CoHf3Ni2Si3 in P3m1, +4.5% [0001] uniaxial strain by HSE -> calculated band gap Eg 0.00 eV
AsCaCo2P in I4mm by GGA-PBEsol -> calculated band gap Eg 0.00 eV
tetragonal strontium zirconate in I4/mcm, 6 GPa by DD-r²SCANH -> calculated band gap Eg 6.18 eV
C4H4N8O2 in P21/c, 1.5 GPa by N12-SX -> calculated band gap Eg 3.28 eV